[optB86b-vdW on r2SCAN geometries] niobium disilicide [P6₂22], Sb solute, rich limits from the elemental reference phases or the onset of spontaneous vacancy formation, neglecting secondary compound phases (remark: the same calculation in r2SCAN missed its lab check): equilibrium E_a for Si-vacancy-assisted diffusion from the ground-state site, Nb-rich = 2.10 eV, equilibrium activation energy Q for diffusion via Si vacancies in the Si-rich limit, measured from its lowest-energy site = 2.90 eV
[optB86b-vdW on r2SCAN geometries] ruthenium monosilicide [Pm-3m], Be solute, rich limits from the elemental reference phases or the onset of spontaneous vacancy formation, neglecting secondary compound phases (remark: the same calculation in r2SCAN missed its lab check; may not be converged with the cell's size; this route is in doubt): equilibrium E_a for Si-vacancy-assisted diffusion from the ground-state site, Ru-rich = 2.11 eV, equilibrium activation energy Q for diffusion via Si vacancies in the Si-rich limit, measured from its lowest-energy site = 2.71 eV
[PBEsol on r2SCAN geometries] tantalum disilicide [P6₂22], K solute, rich limits from the elemental reference phases or the onset of spontaneous vacancy formation, neglecting secondary compound phases (remark: the same calculation in r2SCAN missed its lab check): equilibrium E_a for Si-vacancy-assisted diffusion from the ground-state site, Ta-rich = 2.04 eV, equilibrium activation energy Q for diffusion via Si vacancies in the Si-rich limit, measured from its lowest-energy site = 4.71 eV
[PBEsol on r2SCAN geometries] TiSi [Pnma], dissolved Ag, rich limits set by the pure elements or spontaneous vacancies, ignoring other compounds (remark: the same calculation in r2SCAN missed its lab check; this route is in doubt): equilibrium E_a for Si-vacancy-assisted diffusion from the ground-state site, Ti-rich = 4.16 eV, equilibrium activation energy Q for diffusion via Si vacancies in the Si-rich limit, measured from its lowest-energy site = 6.78 eV
[PBEsol on r2SCAN geometries] rhodium silicide [Pnma], Ag solute, rich limits from the elemental reference phases or the onset of spontaneous vacancy formation, neglecting secondary compound phases (remark: the same calculation in r2SCAN missed its lab check): equilibrium E_a for Si-vacancy-assisted diffusion from the ground-state site, Rh-rich = 1.95 eV, equilibrium activation energy Q for diffusion via Si vacancies in the Si-rich limit, measured from its lowest-energy site = 6.77 eV
[PBEsol on r2SCAN geometries] TiSi2 [Fddd], dissolved Bi, rich limits set by the pure elements or spontaneous vacancies, ignoring other compounds (remark: the same calculation in r2SCAN missed its lab check): equilibrium E_a for Si-vacancy-assisted diffusion from the ground-state site, Ti-rich = 2.42 eV, equilibrium activation energy Q for diffusion via Si vacancies in the Si-rich limit, measured from its lowest-energy site = 3.43 eV
[optB86b-vdW on r2SCAN geometries] iridium monosilicide [Pnma], Co solute, rich limits from the elemental reference phases or the onset of spontaneous vacancy formation, neglecting secondary compound phases (remark: the same calculation in r2SCAN missed its lab check; this route is in doubt): equilibrium E_a for Si-vacancy-assisted diffusion from the ground-state site, Ir-rich = 3.83 eV, equilibrium activation energy Q for diffusion via Si vacancies in the Si-rich limit, measured from its lowest-energy site = 7.71 eV